{"compound": "Y3O4I", "space_group": "P4/mmm", "method": "DFT (LDA)", "calculated energy gap [eV]": 1.51}
{"compound": "Sc2S2Se", "space_group": "Immm", "method": "HSEsol", "calculated energy gap [eV]": 2.06}
{"compound": "2H-CuGaO2", "space_group": "P6_3/mmc", "method": "LDA+U", "calculated energy gap [eV]": 1.23, "measured": "CuGaO2 (phase not stated): optical gap = 3.6 eV (direct absorption edge, at F and L points)"}
{"compound": "BiFeB2O6", "space_group": "R-3", "method": "DFT-r2SCAN", "remark": "not the ground state", "calculated energy gap [eV]": 1.35}
{"compound": "TiGa", "space_group": "P4/mmm", "system": "on the lattice of TiAl", "method": "DFT (LDA)", "calculated energy gap [eV]": 0.00}
{"compound": "Al2InP2As", "space_group": "I-4m2", "method": "DFT-HSE06", "calculated energy gap [eV]": 2.22}
{"compound": "ordered In0.5Al0.5Sb", "space_group": "P4/mmm", "method": "DFT (LDA)", "calculated energy gap [eV]": 0.00}
{"compound": "Si", "space_group": "C2/m", "method": "HLE17", "calculated energy gap [eV]": 1.12, "measured": "Si (Fd-3m): band gap = 1.11 eV (300 K)"}